Simulation summary

Formula, Case, Theory, Remark, Band position (harmonic approximation) [1/cm]
"Si(100)-(2×1), with one NH2 and one H on each dimer, and every NH2 on the same side of the row", "band of the symmetric Mo-O stretch of O bonded to Mo (one mode per cell) at the reacting site after the step N-H* + MoO2Cl2 → N-MoO2Cl* + HCl, 1.2 nm² cell", rev-vdW-DF2, the product may have lower forms, 964
Q³ α-cristobalite SiO2(101) surface (4.9 SiOH nm⁻²), "gain peak (mostly the symmetric C-H stretch of CH3 bonded to C) in the infrared difference spectrum (after less before, reacting groups only, field normal to the surface, 20 cm-1 line width) of the step O-H* + Ru(EtCp)(dmpd) → O-Ru(EtCp)* + Hdmpd (dmpd = 2,4-dimethylpentadienyl), in-plane cell area of 1.6 nm²", r²SCAN+rVV10, such values missed their lab check in r2SCAN+rVV10; the product may have lower forms, 3021